Simulation summary

MnPd$_{4}$Cu$_{3}$ (#123), Ni atom occupying a Cu lattice site (site 2 of 3), on 1 of 12 sublattice sites; PBEsol (remark: not the ground state); substitution energy: 0.49 eV
CaGa2As2 (P63/mmc), Hg substituting for Ga, 1 in 28; AM05 (remark: doubtful: it includes the strain energy of another functional's geometry); substitution energy: -0.04 eV